At the PET-OMat-S (machine-learned potential) level, As substituting for Te (site 1 of 2) in CsLaTe2 (R3m) (1 in 14) shows a substitutional energy of 1.85 eV. According to PBEsol, BaMo₂Se₃W (P2₁/m, No. 11) has a volume per atom of 21.8 Å^3/atom. According to r2SCAN, a (001)-oriented slab of Co₇Nb₂ (thickness of about 12 Å, with substitution of the outermost Co by Ni) (remark: doubtful) has a total magnetic moment per atom of 0.89 μB/atom. At the PBEsol level, a Sb(Bi) center in As₂BiSc₄ (P2₁/m, No. 11) (site fraction 1/4) shows a substitutional energy of -0.49 eV. According to PBEsol, Fe substituting for Zn (next to 3 Se and 1 Te) in Zn3Se2Te (C222) (1 in 12) has a M_tot per cell of 4 μ_B and a largest local spin magnetic moment μ_spin of 3.172 μ_B. According to HSE06, the CoGaZr₂(010) surface (P2₁/m, No. 11) (3.7-Å-thick slab) has a work function φ of 3.95 eV. According to r2SCAN, MnNb₃Se₆ (P6₃22, No. 182) has a N(E) within ~0.4 eV of EF of 0.380 states/eV per atom, a spin polarisation in the vicinity of the Fermi level of 40.40 % and a largest local spin magnetic moment μ_spin of 4.322 μ_B. According to r2SCAN, a neutral V(Cd) center in CdCsF₅K₂ (Immm, No. 71) (36 atoms/cell) has a M_tot per cell of 2 μ_B and a largest local spin magnetic moment μ_spin of 0.228 μ_B. According to PBEsol, Fe₂Ge₂Th (I4/mmm, No. 139) has a N(E) within ~0.4 eV of EF of 0.792 states/eV per atom. According to LDA, a two-dimensional structure of HfTe (P4/nmm, No. 129) (layer count 1) has a work function φ of 3.54 eV. At the LDA level, CsCl-type InRh (Pm3̄m, No. 221) shows a N(E) within ~0.4 eV of EF of 0.488 states/eV per atom. According to r²SCAN+rVV10, a Pb(Al) center in AlF₅H₂K₂O (Cmcm, No. 63) (site fraction 1/4) has a M_tot per cell of 1 μ_B and a largest local spin magnetic moment μ_spin of 0.226 μ_B. According to HISS, V5Co (Cmmm) has a computed bandgap of 0.00 eV. According to HISS, a Mg(Nb) center in A15 niobium-germanium (16.7% Mg doping) has a N(E) within ~0.4 eV of EF of 0.455 states/eV per atom. According to PBEsol, a neutral Zr(Hf) center in As₂Ge₂HfZr (P4mm, No. 99) (24 atoms/cell) has a N(E) within ~0.4 eV of EF of 0.330 states/eV per atom. According to r2SCAN, the Ag₈Ga(110) surface (I4/mmm, No. 139) (12.1-Å-thick slab) has a mean NN distance of 2.834 angstrom, a slab thickness between the outermost nuclei of 10.05 angstrom and a shortest interatomic contact of 2.804 angstrom.